Computed values

monoclinic hafnium dioxide, Co interstitial, charge +2, spin 1/2, about Ci symmetry, nucleus: Hf with 7 O at 2.05 to 2.23 Å and 1 Co at 2.53 Å, 2.53 Å from the atom with the most spin, mean of 2 alike by DD-PBE0 on HSE06 geometries (remark: hardly checked against measurements for such a metal; the isotropic part lacks core polarization) → Hf-177 isotropic HFCC -0.64 MHz, ¹⁷⁷Hf anisotropic hyperfine parameter b (A∥ = a + 2b) 0.28 MHz
SiH2F2 adsorbed on Si/Ti-terminated C54-TiSi2(131) (axes a < b < c) by rev-vdW-DF2 (remark: some starts fell apart, so it may be short-lived) → change in zero-point energy upon adsorption -0.01 eV, total net Bader charge summed over the adsorbate atoms -0.69 e, adsorbate-induced work function change, one adsorbate per 1.11 nm² 0.68 eV, largest harmonic frequency of the adsorbed species 1498 1/cm
intermediate of the gas-phase ligand exchange Al(CH3)2Cl + AlCl3 → Al(CH3)Cl2 + Al(CH3)Cl2, spin multiplicity 1, containing both the breaking and the forming bonds by ωB97X-D3(BJ) → Al-C bond length (bond that breaks during the reaction) 2.13 Å, Mayer bond order for the aluminum–carbon bond that undergoes cleavage in the reaction 0.58, Al-Cl bond length (bond that breaks during the reaction) 2.24 Å, Mayer bond order for the aluminum–chlorine bond that undergoes cleavage in the reaction 0.72, Al–Cl distance (bond formed in the reaction) 2.28 Å, Al-Cl Mayer bond order (bond formed by the reaction) 0.63
*MoO₂F₂ + *Zn → *MoO₂F + *ZnF on Mo(110) by RPBE//rev-vdW-DF2 (remark: this method puts whole depositions too far uphill) → reaction energy with each species adsorbed separately 0.09 eV
α-trisilicon tetranitride, substitutional Gd impurity at the Si site, Wyckoff position 6c, coordinated by 4 N at an average distance of 1.74 Å by r²SCAN → QTAIM charge of the Gd atom with the defect in the +1 charge state 2.06 e, QTAIM charge of the Gd atom with the defect in the -1 charge state 1.95 e
diamond-structure Si (Fd-3m) in which Sn replaces 0.781% of the atoms (N_Sn = 3.9×10²⁰ cm⁻³), periodically repeated neutral dopants, lattice constants fixed at the undoped r2SCAN values, no SOC by LAK on r²SCAN geometries (remark: not checked against measurements) → conduction band velocity normalized to the undoped band's at the level one electron per dopant would reach (corrected for the dopant array's band folding) 1, unfolded CB spectral weight at E_F assuming 1 e⁻ per dopant 99 %, Sn character of the CB (at E_F for 1 e⁻ per dopant) 1.0 %, replaced-atom character of the undoped conduction band at the energy corresponding to a filling of one electron per dopant 0.8 %
gas-phase reaction Rh(CH2CHCH2)3 → Rh(CH2CHCH2) + CH2CHCH2CH2CHCH2 by ωB97M-V//PBE0-D3(BJ) (remark: this method missed its lab check on main-group barriers; the saddle lies below the separated products) → activation enthalpy at 298 K (one step) 120.9 kJ mol⁻¹
reaction Mo(N(CH3)2)2(NH3)* → Mo(N(CH3)2)(NH3)* + N(CH3)2* on Mo/N-terminated β-Mo2N(001) by RPBE//rev-vdW-DF2 → activation energy from the adsorbed reactant 1.15 eV
reaction NH* + O* → OH* + N* on Ni/Si-terminated NiSi(010) (axes b < a < c) by optB88-vdW//rev-vdW-DF2 (remark: not checked against measurements) → reaction energy with each species adsorbed separately 0.69 eV
IGZO (space group No. 160), substitutional Au impurity at the Ga site, ordered structure, neutral charge state by r²SCAN → Au–O interatomic distance (2 closest O neighbours) 2.00 Å, Au–O stretching force constant for the 2 nearest O neighbors 13.9 eV/Å², distance from Au to each of its 3rd to 4th closest O neighbors 2.04 Å, Au–O stretching force constant for the 3rd to 4th nearest O atoms 10.6 eV/Å², d(Au–O) for the 5th nearest O atom 2.41 Å, k_stretch(Au–O) for the 5th nearest O 1.3 eV/Å²
the aqueous cleavage of the Ga-N bond of Ga(OH)2(H2O)-NHGa(OH)2(H2O) (a cluster model of GaN) by acetic acid, 3 further explicit waters, etchant at 1 mol/L, a path on which the metal first binds the new group by ωB97M-V/SMD//B3LYP-D4 (remark: this method missed its lab check; includes the metal's uptake of water; the metal may hold too few waters; forms with a further bridge, which can be much lower, were left out) → Gibbs free energy of association of the separated reactants into the reactant complex at 25 °C -4.6 kJ mol⁻¹, Gibbs free energy difference ΔG at 25 °C of transition state 1 (Ga-O formation accompanied by H transfer) with respect to the sum of the isolated reactants 9.0 kJ mol⁻¹, G_rel of the intermediate after coordination of a new non-water ligand to the metal and before bond cleavage (25 °C, reference: separated reactants) -14.5 kJ mol⁻¹, Gibbs energy of the Ga–N cleavage transition state (TS2) at 25 °C measured from the reactants at infinite separation 33.5 kJ mol⁻¹, free energy of the product complex with respect to the isolated reactants at 25 °C -29.9 kJ mol⁻¹
gas-phase dissociative ionization e⁻ + PtMe3 → PtMe2 + CH3⁺ + 2 e⁻ by CCSD(T)//ωB97X-D3(BJ) (remark: not checked against measurements) → thermodynamic threshold energy at 0 K 11.00 eV
decomposition of surface-bound CH₂OH to surface-bound CHOH and hydrogen adatom on Ir(111) by harmonic transition-state theory on rev-vdW-DF2 (remark: this method missed its lab check on barriers) → 200 °C forward rate constant, log10(k/s⁻¹) 9.5, 300 °C forward rate constant, log10(k/s⁻¹) 10.1, 400 °C forward rate constant, log10(k/s⁻¹) 10.5, log10(k_rev/s⁻¹) at 300 °C, per site at unit coverages 5.3
a-Ga-Zn-O (cation ratio Ga:Zn = 1:1), O atom (bonded to 2 Ga and 1 Zn; 3.66 Å from the defect) at interstitial H (charge -1; as H on metal; nearest metals Ga at 1.6 Å, Zn at 2.4 Å, Ga at 3.0 Å, Ga at 3.2 Å and Zn at 3.3 Å) by LAK on r²SCAN geometries (remark: such values missed their lab check; a learned potential made the glass; usually not the lowest form at this charge) → ¹⁷O quadrupolar coupling constant C_Q 5.57 MHz
gas-phase dissociative ionization e⁻ + TaMeCl3 → TaMeCl2 + Cl⁺ + 2 e⁻ by CCSD(T)//ωB97X-D3(BJ) (remark: not checked against measurements; a ground state's spin is unsure) → thermodynamic threshold energy at 0 K 17.48 eV
hydrogenated amorphous silicon carbonitride (SiCN:H) with 39% H (modelled as Si36N22C28H54), reaction Si-N + HF → Si-F + H-N of one molecule with one Si-N bond, at one 1.79 Å bond picked for a low product, with the attacked Si bonded to 4 N, and the leaving N to 3 Si at angles of 112° and 127° to the bond by PBE0-D3(BJ) on r²SCAN+rVV10 geometries (remark: the same calculation in r2SCAN+rVV10 missed its lab check on reaction energies; the glass is a bond-switching model; the molecule splits at another bond first) → energy change on reaction, starting from the free gas and the gas-free glass (negative when favoured) -2.08 eV
a-In-Ga-O (cation ratio In:Ga = 1:1), In atom (bonded to 6 O; 3.73 Å from the defect) at an O vacancy holding two H (charge 0; as two H on metals; the missing O was bonded to 2 In and 1 Ga; nearest metals Ga at 1.9 Å, In at 2.1 Å, In at 2.2 Å, Ga at 3.6 Å and In at 3.7 Å) by r²SCAN (remark: not checked against measurements; a learned potential made the glass; with the core hole its sign may differ) → initial-state In 1s core-level shift (CLS) from the mean In binding energy in the defect-free film -0.15 eV, In 1s binding energy shift without final-state effects, relative to the same atom in the absence of the defect -0.06 eV
diamond cubic elemental silicon (space group No. 227), complex formed by a substitutional B atom and a substitutional Te atom, charge +1, C3v symmetry, local vibrational mode: the only one, 2-fold degenerate by r²SCAN → harmonic frequency ω 639 1/cm, ω_harm (64-site cell, 1 k-point) 645 1/cm, ω_harm (defect B: ¹¹B → ¹⁰B) 664 1/cm
gas-phase dissociation CoCl2(tmeda) → CoCl2 + tmeda, tmeda: tetramethylethylenediamine by B2GP-PLYP-D3(BJ)//ωB97X-D3(BJ) (remark: not checked against measurements) → BDE(0 K) 2.40 eV
a (100) superlattice of anatase TiO2 and ZrO2, 2 and 1 cation planes in turn, stress-free, space group C2/m by DD-PBE0 on r²SCAN+rVV10 geometries (remark: not checked against measurements) → calculated band gap E_g 3.91 eV
a-In–Ga–Zn–O with cation ratio In:Ga:Zn = 1:2:1, Zn atom (neighbours O at 2.06, 2.10, 2.12 and 2.41 Å; H at 1.55 Å; nearest metal In at 2.88 Å; 1.55 Å from the defect) at interstitial H (charge -1; as H on metal; nearest metals Zn at 1.5 Å, Ga at 2.1 Å, In at 3.3 Å, Zn at 3.4 Å and Ga at 3.5 Å) by r²SCAN (remark: not checked against measurements; a learned potential made the glass; usually not the lowest form at this charge; includes a lasting rearrangement of the glass; without the cell's charged background, about 0.2 eV higher per unit of positive charge; with the core hole its sign may differ) → initial-state Zn 1s core-level shift (CLS) from the mean Zn binding energy in the defect-free film 0.47 eV, Zn 1s binding energy shift without final-state effects, relative to the same atom in the absence of the defect 0.31 eV
pristine TiN(100), N atom (bonded to N and 5 Ti of the surface) of adsorbed atomic N, surface coverage 0.86 nm⁻² by r²SCAN+rVV10 (remark: a bond of the surface opens) → length of the N–N bond to the surface 1.40 Å, shortest N–Ti bond length to the surface 2.14 Å, longest adsorbate–surface N–Ti bond 2.19 Å, z − z(top heavy atom of the adsorbate-free surface) 0.0 Å
gallium(III) arsenide (space group No. 216), (110) equi-biaxial tensile straining with free Poisson relaxation perpendicular to the plane by r²SCAN (remark: not checked against measurements) → ideal biaxial tensile strength σ_id (first peak in true stress) 12.6 GPa, in-plane equibiaxial strain ΔL/L_0 at the stress peak 16 %, ideal strength normalized by the biaxial modulus 0.079
gas-phase reaction Hf(OSiMe3)4 → Hf(OSiMe3)3 + OSiMe3 by ωB97M-V//PBE0-D3(BJ) (remark: not checked against measurements) → bond strength as the dissociation enthalpy at T = 298 K 584.0 kJ mol⁻¹, G(products) − G(reactants) at 298 K and 1 bar 520 kJ mol⁻¹, G(products) − G(reactants) at 500 K and 1 bar 473 kJ mol⁻¹, G(products) − G(reactants) at 700 K and 1 bar 428 kJ mol⁻¹
O/W(110) (single adatom) by RPBE (remark: not checked against measurements) → adatom adsorption energy, E_ads = E(slab+atom) − E(slab) − E(atom) -6.758 eV
an interstitial O2 molecule in amorphous In-Ga-Zn oxide (In:Ga:Zn = 2:1:2), at a site beside a void where it rests at charge 0 as a triplet O2 molecule, with O bonded to Zn at 2.45 Å, and O bonded to no metal by HSE06 (relaxed in HSE06) (remark: a learned potential made the glass; not checked against measurements, and a related check on crystals missed; one site in one model; includes a lasting rearrangement of the glass) → E_c − ε(0/2-) 0.48 eV, E_c − ε(0/-) 0.69 eV
α-cristobalite SiO₂(101) slab with single (Q3) silanols at a coverage of 4.9 nm⁻², O atom (in BClHO; bonded to H and B; accepting an H bond from O, donating an H bond to O) of the adsorbed product of the step O-BCl2* + H2O → O-BCl(OH)* + HCl (earlier: BCl3 binds at O-H and loses Cl as HCl), surface coverage 0.61 nm⁻² by PBEsol ΔSCF on r²SCAN+rVV10 geometries (remark: its lab check passed, but had no case like this; the product may have lower forms) → binding energy E_b of the oxygen 1s level with respect to the vacuum level of the surface without adsorbates (calibrated to one measured line) 538.75 eV, O 1s binding energy shift relative to the substrate peak 0.80 eV
palladium (space group No. 225), (111) intrinsic stacking fault, 3% compressive strain normal to the plane, including the work done against the constant normal stress by r²SCAN (remark: not checked against measurements) → planar fault energy 204 mJ/m²
Al₇BN₈ (space group No. 8), substitutional Sn impurity at the B site, ordered phase of the alloy by DD-RSH-CAM (remark: this method missed its lab check) → most positive stable charge 1 e, minimum stable charge q_min -1 e
splitting of chemisorbed PH₃ into adsorbed PH₂ and a hydrogen adatom on Al-terminated θ-CuAl₂(001) by r²SCAN+rVV10//rev-vdW-DF2 (remark: not checked against measurements) → reaction energy with each species adsorbed separately -0.42 eV
FSG (SiOF) with 7 at.% F (modeled as Si₃₆F₈O₆₈), one NO molecule by transition-state theory on rev-vdW-DF2 on r²SCAN+rVV10 geometries (remark: not checked against measurements; the glass is a bond-switching model; the search can miss sites where the gas takes an electron or reacts; uncertain by an order of magnitude or more; a real film may be far more permeable; in some cells a lower path may be missing) → common logarithm of the infinite-dilution permeability in mol m⁻¹ s⁻¹ Pa⁻¹ at T = 25 °C (median of 5 supercells) -23.2, common logarithm of the infinite-dilution permeability in mol m⁻¹ s⁻¹ Pa⁻¹ at T = 200 °C (median of 5 supercells) -20.2, common logarithm of the infinite-dilution permeability in mol m⁻¹ s⁻¹ Pa⁻¹ at T = 400 °C (median of 5 supercells) -18.6, common logarithm of the infinite-dilution permeability in mol m⁻¹ s⁻¹ Pa⁻¹ at T = 900 °C (median of 5 supercells) -16.9
hydrolysis of the Si–N bond in the silicon nitride cluster model Si(NH₂)₂F-NHSiH₃ by water in aqueous solution, no further explicit waters, etchant at 1 mol/L, associative path by PBE0-D3(BJ)/SMD//B3LYP-D4 (remark: this method missed its lab check; probably overstates the barrier, as another protonated group would leave first; ωB97M-V's Si-N barriers are far below those from measured etch rates) → overall free-energy barrier ΔG‡ (25 °C, largest climb from the reactants or any earlier minimum) 106.2 kJ mol⁻¹, lg(k/s⁻¹) per bond from Eyring theory in pure H2O at 25 °C -5.8